Simulation summary

When Pd on Hf's site in monoclinic HfO2 in P21/c (charge -3, spin 1/2, about C1 symmetry, nucleus: Hf with 7 O at 1.95 to 2.29 Å, 3.67 Å from the atom with the most spin) is calculated with PBEsol on HSE06 geometries (remark: hardly checked against measurements for such a metal; the isotropic part lacks core polarization), the isotropic hyperfine coupling constant of ¹⁷⁷Hf is 7.15 MHz and the ¹⁷⁷Hf anisotropic hyperfine parameter b (A∥ = a + 2b) is -0.57 MHz.